Calculated properties

harmonic transition-state theory on optB88-vdW//rev-vdW-DF2 predicts that the reaction Hf(CH3NCH2)(N(CH3)2)* → Hf(N(CH3)2)* + CH3NCH2* on Hf/N-terminated HfN(100) (remark: the same calculation in rev-vdW-DF2 missed its lab check on barriers; the program warned about an electronic state; the saddle has no imaginary mode on a rigid slab) has a log10 of the forward rate constant in s⁻¹ (200 °C) of -5.2, a log10 of the forward rate constant in s⁻¹ (300 °C) of -2.2, a log10 of the forward rate constant in s⁻¹ (400 °C) of 0.0 and a log10 of the backward rate constant in s⁻¹ (300 °C, per site at unit coverages) of 8.7. harmonic transition-state theory on r²SCAN+rVV10//rev-vdW-DF2 gives NH2_ads → NH_ads + H_ads on aluminum-terminated Al3Ti(110) (remark: the same calculation in rev-vdW-DF2 missed its lab check on barriers) a log10 of the forward rate constant in s⁻¹ (200 °C) of 4.5, a log10 of the forward rate constant in s⁻¹ (300 °C) of 6.0, a log10 of the forward rate constant in s⁻¹ (400 °C) of 7.1 and a log10 of the backward rate constant in s⁻¹ (300 °C, per site at unit coverages) of 4.0.